Computed values

With r2SCAN, we obtain for Hf2 Ni1 Ta1(110) (space group #123) (8.8 Å film) a surface energy of 1.99 J/m². Calculations on In1 O8 Sc1 W2 (space group #164) with HSE06 yield a lattice constant a of 5.853 Å, a lattice constant c of 7.548 Å, a density of 4.860 g/cm³, a mean distance to the nearest neighbour of 1.901 Å and a mean distance from W to its 4 nearest neighbours of 1.777 Å. With PBEsol, we obtain for Ni2 P1 Si1 Y1(100) (space group #107) (3.9 Å film) a surface energy of 1.86 J/m². With PET-OMat-S (machine-learned potential), we obtain for a neutral Sc-on-Ni antisite in ScZrNi2 (space group Fm-3m) (32-atom cell, from the pure elements) a formation energy of 2.16 eV. Calculations on a substitutional Ge impurity at the Ga site in D03 Fe3Ga (space group #225) (1 in 8) with LDA yield a density of states within about 0.4 eV of the Fermi level of 1.035 states/eV per atom, a spin polarisation near the Fermi level of -27.04 %, a net spin moment of the cell of 47.13 μB and a largest spin moment on one atom of 2.380 μB. Calculations on B1 Fe6 Ge2 (space group #189) with PBEsol yield a lattice constant a of 6.230 Å, a lattice constant c of 2.945 Å, a density of 8.239 g/cm³, a mean distance to the nearest neighbour of 2.249 Å and a mean distance from Ge to its 9 nearest neighbours of 2.443 Å. With HSE06, we obtain for O8 Ta2 Zn3 (space group #15) a formation energy of -2.32 eV per atom. Calculations on Ag1 Au3 Sr2 (space group #69) with PET-OMat-S (machine-learned potential) yield a formation energy of -0.65 eV per atom.